Compound & Space group & System & Functional & Remark & Result \\
\hline
BaSrMnO4 & I4mm & - & r²SCAN+U & - & one-dimensional rms displacement of Ba atoms at 0 K 0.033 Å; one-dimensional rms displacement of Sr atoms at 0 K 0.039 Å; one-dimensional rms displacement of Mn atoms at 0 K 0.035 Å; one-dimensional rms displacement of O atoms at 0 K 0.057 Å \\
Gd$_{11}$Y$_{5}$O$_{24}$ & C2, #5 & - & DFT-HSE06 & - & optical dielectric constant 3.68; n 1.92; birefringence Δn 0.001; reflectivity below the band gap 0.099; electronic dipole polarizability 69.8 Å³ per formula unit \\
AgMn$_{2}$SnSe$_{4}$ & I-42m, #121 & - & r²SCAN+rVV10 & has imaginary modes & largest imaginary phonon frequency -19 cm^-1 \\
WC-type NbN & P-6m2 & at 300 K & DFT-r2SCAN & - & heat-carrier mean free path (median) 350 nm; median group velocity v$_{g}$ of the heat carriers 5.0 km s⁻¹; median lifetime of the phonons responsible for heat conduction 65 ps \\
Zn$_{3}$Al$_{2}$SeS$_{5}$ & R3, #146 & free carriers (electrons) & HSE06 + SOC & - & 600 K Seebeck coefficient when doped to 1e+18 carriers per cubic centimeter -397 μV K⁻¹; 600 K Seebeck coefficient when doped to 1e+19 carriers per cubic centimeter -208 μV K⁻¹; 600 K Seebeck coefficient when doped to 1e+20 carriers per cubic centimeter -88 μV K⁻¹ \\
Cu$_{2}$MgGeSe$_{4}$ & I-42m, #121 & - & DFT-r2SCAN & - & linear thermal expansion coefficient α$_{a}$ at 300 K 8.3 10⁻⁶/K; linear thermal expansion coefficient α$_{b}$ at 300 K 8.3 10⁻⁶/K; axial thermal expansivity α$_{c}$ at 300 K 10.8 10⁻⁶/K \\
Ca2ZnPN & P21/m & - & HSE06 + SOC & - & undoped thermopower at 900 K with ∇T along the direction of best electrical conduction 732 μV K⁻¹; S (undoped, second-best conducting axis, 900 K) -71 μV K⁻¹; 900 K undoped thermopower along the axis of third-highest σ -351 μV K⁻¹ \\
BaGe$_{2}$O$_{5}$ & Cmce, #64 & valence-band holes & HSE06 + SOC & - & 600 K Seebeck coefficient when doped to 1e+18 carriers per cubic centimeter 734 μV K⁻¹; 600 K Seebeck coefficient when doped to 1e+19 carriers per cubic centimeter 536 μV K⁻¹; 600 K Seebeck coefficient when doped to 1e+20 carriers per cubic centimeter 338 μV K⁻¹; 600 K Seebeck coefficient when doped to 1e+21 carriers per cubic centimeter 148 μV K⁻¹ \\